S2Sc3Se2 (C2/m) was studied in r2SCAN+rVV10, where its volume equals 21.4 Å³/atom.

AlBP2 (I-42d) was studied in hybrid DFT (HSE06), where its volume equals 15.6 Å³/atom.

Within DFT (r2SCAN), In2Lu2SeTe3 (R-3m) is found to have an energy of formation of -1.14 eV/atom.

Within DFT (r2SCAN), BO3Yb (C2/c) (remark: the magnetic order is undecided) is found to have a net moment of 0.20 μB/atom.

Cs4Sn2Br3Cl9 (Cm) was studied in DFT (r2SCAN), where its lattice thermal conductivity along b at 300 K by the Boltzmann equation in r2SCAN equals 0.43 W/(m K), its lattice thermal conductivity along c at 300 K by the Boltzmann equation in r2SCAN equals 0.20 W/(m K), its free path beyond which half of the heat is carried at 300 K by the Boltzmann equation in r2SCAN equals 5.2 nm, its share of the heat-carrying phonons' scattering that is by four-phonon collisions at 300 K by the Boltzmann equation in r2SCAN equals 22.0 % and its lattice thermal conductivity in its best direction at 300 K by the Boltzmann equation in r2SCAN equals 0.43 W/(m K).

V2O (P42/mnm) was studied in DFT (r2SCAN), where its bulk modulus equals 167 GPa.

Within PBEsol with the coupling to phonons, InNb2Zr2 (P4/nmm) is found to have a Sommerfeld coefficient γ of 22.74 mJ/(mol K²).

K15NaNi8O16 (Cm) was studied in r2SCAN+U, where its largest atomic moment equals 1.37 μB, its magnetisation equals 0.00 T and its lead of parallel spins over the best other order equals -7 meV per magnetic atom.

Within DFT (PBEsol), the (10-10) face of C3Ti2V (P6_3/mmc) is found to have a work function of 3.93 eV.

Ge2Si (P42/ncm) was studied in r2SCAN, on the structure from r2SCANh, of the electrons alone, at long wavelengths, where its refractive index in r2SCAN equals 3.629 and its birefringence in r2SCAN equals 0.134.

Within r2SCAN+rVV10, the (10-17) face of Ge3Te4 (R-3m) is found to have a work function of 4.97 eV.

ordered Ga0.75Al0.25Sb (P-43m) was studied in r2SCAN+rVV10, where its volume equals 28.6 Å³/atom.

LaNaPb2Se4 (Imma) (temperature: 600, bands: hse06, carriers: holes, doping: 19) was studied in AMSET without the carriers' screening of phonons (r2SCAN's bands fitted to HSE06's, with spin-orbit coupling), where its mobility of holes at 600 K by AMSET equals 34 cm²/(V s), its mobility of holes at 600 K by AMSET along the second-best axis equals 24 cm²/(V s), its share of polar phonons in the pure crystal's scattering of holes at 600 K equals 93 %, its rate at which polar phonons scatter holes in the pure crystal at 600 K equals 167.5 per ps, its mobility with 10¹⁹ holes per cm³ at 600 K by AMSET equals 27 cm²/(V s) and its conductivity with 10¹⁹ holes per cm³ at 600 K by AMSET equals 44 S/cm.

AlBiCdTe (R3m) was studied in hybrid DFT (HSE06), where its calculated band gap equals 0.65 eV.

The (110) face of Ga4Te11Zn9 (Cm) was studied in DFT (r2SCAN), where its surface energy equals 0.32 J/m2.

Measurements on Ga2O3 (C2/m) find a linear thermal expansion coefficient of 7 10⁻⁶/K. Within PBEsol, quasi-harmonic to first order, beta-Ga2O3 is found to have a mean linear thermal expansion at 300 K by PBEsol of 5.5 10⁻⁶/K, a mean linear thermal expansion from 300 to 1000 K by PBEsol of 7.0 10⁻⁶/K, a mean Grüneisen parameter at 300 K by PBEsol of 0.92 and a thermal pressure coefficient at 300 K by PBEsol of 2.69 MPa/K.

Within r2SCAN+rVV10, Bi28K4Sn11Sr28 (P23) is found to have a bulk modulus of 29 GPa.

MnPo (P6_3/mmc) was studied in hybrid DFT (HSE06), where its calculated least direct gap equals 1.16 eV.

Within DFT (r2SCAN), NaCaCu2O4 (I4/mmm) is found to have an energy of formation of -1.48 eV/atom.

Within a learned potential, harmonic, on a structure that the potential relaxed and DFT didn't, BaNa2O (P4/nmm) is found to have a lowest optical phonon at Γ (negative if imaginary) by a learned potential of 24 cm⁻¹, a highest phonon at Γ without the LO shift by a learned potential of 358 cm⁻¹, a lowest phonon among the waves that double the cell (negative if imaginary) by a learned potential of 7 cm⁻¹, a most imaginary phonon (negative, or 0 if there is none) by a learned potential of 0 cm⁻¹, a top of the phonon spectrum by a learned potential of 412 cm⁻¹ and a mean phonon frequency by a learned potential of 130 cm⁻¹.

Within DFT (r2SCAN), TlAuS (Cmce) is found to have an energy of formation of -0.30 eV/atom.

Cs6GaSb4Tl (Cm) was studied in Boltzmann equation in r2SCAN, where its mean width of the phonons, as a share of their frequency, at 300 K by the Boltzmann equation in r2SCAN equals 8.20 %.

Hg2CdZnS4 (Pmn21) was studied in hybrid DFT (HSE06), where its calculated band gap equals 1.47 eV.

Ba3Bi4O12 (P4/mmm) was studied in PBE0, where its calculated band gap equals 0.00 eV.

In the lab, CaSnO3 (GdFeO3-type perovskite, Pnma) shows a bulk modulus of 163 GPa (isothermal, from high-pressure compression). Within r2SCAN, Reuss's bound at 300 K, CaSnO3 (Cmcm) is found to have a Reuss bulk modulus at 300 K by r2SCAN of 140.4 GPa.

IrSbTh (Pnma) was studied in DFT (r2SCAN), where its shear modulus equals 52 GPa and its Young's modulus equals 138 GPa.

Within DFT (r2SCAN), BO4Ta (I4_1/a) is found to have an energy of formation of -2.72 eV/atom.

Within DFT (r2SCAN), LuS (P-6m2) is found to have a net moment of 0.41 μB/atom.

Cu2MnO8Ti2 (C2/m) was studied in HSE06, on the structure from r2SCAN+U, of the electrons alone, at long wavelengths, where its refractive index equals 2.305 and its birefringence equals 0.284.

Ag2Hg (Immm) was studied in r2SCAN+rVV10, where its plasma frequency along a equals 9.19 eV, its plasma frequency along b equals 8.60 eV, its plasma frequency along c equals 8.80 eV and its highest plasma frequency of any direction equals 9.19 eV.

MgP2 (I4_122) (carriers: holes, per-atom: 0.1) was studied in DFT (r2SCAN), where its logarithmic mean energy of the phonons that couple with 0.1 holes per atom in r2SCAN equals 17.6 meV.

Experiment gives In0.25Ga0.75As (alloy, F-43m) a band gap of 1.18 eV (film, strained on GaAs, optical measurement). Within hybrid DFT (HSE06), famatinite In0.25Ga0.75As is found to have a calculated least direct gap of 0.99 eV.